Computed values

formula, system, functional, remark, result
Sn-substituted perovskite BaTiO3 (5 Sn on Ti sites per 8 formula units), "one quasi-random cell, stress-free, space group Amm2, pseudocubic axes a ≤ b ≤ c, single domain at 0 K and fixed strain", r2SCAN+rVV10 with PBEsol's Born charges and ε∞, this method missed its lab check, Tr(ε_static)/3 24.5; static k-value in the a direction 26.3; total (electronic + ionic) dielectric constant along b 23.6; static ε_r along c 23.6
tetragonal (P42/nmc) Hf0.5Zr0.5O2 with Sc on 12.5% of the cation sites and Ta on 12.5% of the cation sites, "stress-free, one quasi-random Hf12Zr12Sc4Ta4O64 cell", LDA, the same calculation in r2SCAN+rVV10 missed its lab check, "ε_r^S (static, mean) 51.3; smallest principal component of the clamped static dielectric tensor 21.2; ε_2^S (static, ε_1^S ≤ ε_2^S ≤ ε_3^S, principal values) 48.5; highest principal static relative permittivity at constant strain 84.2"
tetragonal (P42/nmc) Hf0.5Zr0.5O2:Tb with Tb at a cation-site fraction of 12.5% and compensating V_O at an O-site fraction of 3.12%, "fully relaxed, single Hf14Zr14Tb4O62 SQS", LDA, "the same calculation in r2SCAN+rVV10 missed its lab check; the tetragonal cell is distorted, and is tetragonal only on average; nearer to cubic than to tetragonal", "ε_r^S (static, mean) 28.2; smallest principal component of the clamped static dielectric tensor 25.4; ε_2^S (static, ε_1^S ≤ ε_2^S ≤ ε_3^S, principal values) 28.9; highest principal static relative permittivity at constant strain 30.2"
polar orthorhombic (Pca21) Hf0.5Zr0.5O2, "(111) film at -3% biaxial strain, one quasi-random Hf16Zr16O64 cell", r²SCAN, not checked against measurements, "ε_r^S (static, mean) 22.2; ε_⊥ (static, normal to the film plane, fixed strain) 24.1; orientationally averaged ε_∞ 4.89; static dielectric constant along the long a axis at fixed strain 19.1; ε_22(0), electronic plus ionic, at fixed strain 23.4; static dielectric constant parallel to the polarization axis c at constant strain 24.2"